[r2SCAN meta-GGA] HfZr2Rh6Ga3 in No. 71: mean distance from Zr to its 12 nearest neighbours = 2.819 Å